Calculated properties

α-cristobalite SiO2(101) surface with 4.9 single silanol groups per nm², O atom (in a molecule with no bond to the surface; bonded to C and Si; accepting an H bond from O; one of 4 alike) of intact adsorbed Si(OEt)4, 0.61 nm⁻² coverage | r2SCAN ΔSCF on r2SCAN+rVV10 geometries (remark: its lab check passed, but had no case like this) | O 1s binding energy (referenced to the vacuum level of the adsorbate-free surface, calibrated to one measured line) 538.30 eV | O 1s core-level shift with respect to the substrate line 0.33 eV | initial-state contribution to the O 1s core-level shift relative to the substrate peak 0.37 eV | O 1s final-state shift vs. the substrate line -0.04 eV